Calculated properties

[DFT-PBEsol] Ta2Nb2CN3 in P3m1: mass per unit volume = 11.84 g/cc, nearest-neighbor distance averaged over all atoms = 2.182 angstrom, a-axis length = 2.980 angstrom, cell parameter along the c axis = 10.98 angstrom, avg. distance from N to its 6 NNs = 2.209 angstrom, avg. distance from C to its 6 NNs = 2.177 angstrom
[HSE06@PBE] ZrSnSiGeO8 in Pmmm: theoretical energy gap = 3.16 eV
[DFT-PBE] SnPbSTe(11-20) slab in R3m, 8.8 Å slab: electron affinity = 3.59 eV
[optB86b-vdW] AsPTe3 in C2/m, sheet, 2 layers: IP = 4.62 eV
[hybrid DFT (HSE06)] SnSi3(11-20) slab in P3m1, H-capped slab of thickness 4.1 Å: theoretical Eg (direct) = 3.822 eV
[HSE06@PBE] GeSiO4(010) slab in Cmmm, 12.3 Å slab: IP = 9.13 eV
[DFT-PBEsol] CuAg7O4 in R-3m, neutral v_{Ag} (site 3 of 3), 24-site supercell: mean outward displacement of first-shell atoms from the defect site = -0.225 angstrom, largest displacement magnitude among host-lattice atoms = 0.225 angstrom
[PW91] In2CN in R-3m, neutral v_{C}, 28-site supercell: mean density of states in a window of roughly ±0.4 eV centred on EF = 0.322 states/eV per atom